First-principles data

r-BN in R3m (-2% uniaxial strain along [11-20]) was studied in rev-vdW-DF2, where its energy relative to the unstrained cell equals 9.705 meV/atom and its uniaxial stress, positive in tension equals -17.55 GPa.
Within r2SCAN, Sn2BeMgP2As2 in P1, triclinic (+3% (001) biaxial strain) is found to have an energy relative to the unstrained cell of 12.14 meV/atom and a mean in-plane stress, positive in tension of 2.652 GPa.
Zn2BeCdS4 in P3m1, trigonal (+2.25% [1-100]/[0001] shear strain) was studied in r2SCAN, where its energy relative to the unstrained cell equals 0.787 meV/atom and its shear stress equals 0.571 GPa.
fluorite CaF2 (uniaxial strain ε = -1.5% along [111]) was studied in PET-OMAD-S (machine-learned potential), where its energy relative to the unstrained cell equals 0.855 meV/atom and its uniaxial stress, positive in tension equals -1.402 GPa.
BaPbBO3Br in P3 (+2.4% biaxial strain in the (0001) plane, other dimensions held) was studied in r2SCAN-L, where its energy relative to the unstrained cell equals 5.747 meV/atom and its mean in-plane stress, positive in tension equals 2.057 GPa.
Within PET-OMAD-S (machine-learned potential), Cu2Y2Zn2As3P in Cm, monoclinic (+2% biaxial strain in (001), no Poisson relaxation) is found to have an energy relative to the unstrained cell of 8.351 meV/atom and a mean in-plane stress, positive in tension of 3.497 GPa.
Within rSCAN, NaRb2P in P6_3/mmc, hexagonal (+1.5% biaxial strain in (0001), no Poisson relaxation) is found to have an energy relative to the unstrained cell of 1.576 meV/atom and a mean in-plane stress, positive in tension of 0.618 GPa.
Within PBEsol, In2ScN3 in P-3m1, trigonal (-0.5% (0001) biaxial strain) is found to have an energy relative to the unstrained cell of 0.889 meV/atom and a mean in-plane stress, positive in tension of -2.144 GPa.